According to r2SCAN+SOC, a Re-for-Al substitution in B8 AlP (site fraction 1/24) has a density of states within about 0.4 eV of the Fermi energy of 0.202 states/eV per atom.
At the PBEsol level, a Rh-for-Co substitution (16-fold site) in cubic HfCo5 in F-43m, #216 (site fraction 1/20) shows a density of states within about 0.4 eV of the Fermi energy of 1.342 states/eV per atom, an electron spin polarization in an energy window around EF of -65.48 %, a cell spin magnetic moment of 25.9 Bohr magnetons and a maximum local spin moment of 1.668 Bohr magnetons.
According to HISS, a Zn-for-Cu substitution (5-fold site) in orthorhombic LaCu2SnSb in Cmme, #67 (site fraction 1/12) has a density of states within about 0.4 eV of the Fermi energy of 0.160 states/eV per atom.
According to vdW-DF2, trigonal Ti3Mn8Ga in P3m1, #156 has a density of states within about 0.4 eV of the Fermi energy of 1.286 states/eV per atom.
At the LDA level, YRuPdSi2 in I-4m2 shows a density of states within about 0.4 eV of the Fermi energy of 0.470 states/eV per atom.
According to HSE06, a neutral Al vacancy (site 4 of 5) in tetragonal Ba2Al7Ge in P-4m2, #115 (40 atoms/cell) has a density of states within about 0.4 eV of the Fermi energy of 0.267 states/eV per atom.
At the HSE06 level, Pd substituting for Au in Ba2AuAg3Sn4 in P-4m2 (1 in 4) shows a density of states within about 0.4 eV of the Fermi energy of 0.416 states/eV per atom.
At the r2SCAN level, a neutral vanadium vacancy in orthorhombic LiVF4 in Cmmm, #65 (24 atoms/cell) shows a density of states within about 0.4 eV of the Fermi energy of 0.351 states/eV per atom, an electron spin polarization in an energy window around EF of 49.01 %, a cell spin magnetic moment of 3.067 Bohr magnetons and a maximum local spin moment of 1.391 Bohr magnetons.
At the HSE06 level, Zr substituting for Ta (site 1 of 2) in Ta2MoAlN2 in P21/m (1 in 8) shows a density of states within about 0.4 eV of the Fermi energy of 0.247 states/eV per atom.
According to r2SCAN+rVV10, a Zn-for-Cu substitution (4-fold site) in orthorhombic La2Cu3AuAs4 in C222, #21 (site fraction 1/9) has a density of states within about 0.4 eV of the Fermi energy of 0.241 states/eV per atom.
According to r2SCAN, a neutral Ga interstitial in tetragonal La2IrPt3Ga4 in P-4m2, #115 (30 atoms/cell) has a density of states within about 0.4 eV of the Fermi energy of 0.480 states/eV per atom.
According to HSE06, a neutral B-on-Pt antisite (12-fold site) in CaPt3B in Pm (30-atom cell) has a density of states within about 0.4 eV of the Fermi energy of 0.235 states/eV per atom.
According to r2SCAN, orthorhombic YCuMnTe3 in Cmcm, #63 has a density of states within about 0.4 eV of the Fermi energy of 0.088 states/eV per atom, an electron spin polarization in an energy window around EF of 27.46 % and a maximum local spin moment of 4.394 Bohr magnetons.
At the HSE06 level, trigonal LuPdSn in P31m, #157 shows a density of states within about 0.4 eV of the Fermi energy of 0.318 states/eV per atom.
According to LDA, Cu2SiTe4 in I-42m has a density of states within about 0.4 eV of the Fermi energy of 0.603 states/eV per atom.
At the HSE06 level, a Gd-for-Ru substitution in CsCl-type RuAl (25% Gd doping) shows a density of states within about 0.4 eV of the Fermi energy of 0.356 states/eV per atom, an electron spin polarization in an energy window around EF of 6.73 %, a cell spin magnetic moment of 7.357 Bohr magnetons and a maximum local spin moment of 7.113 Bohr magnetons.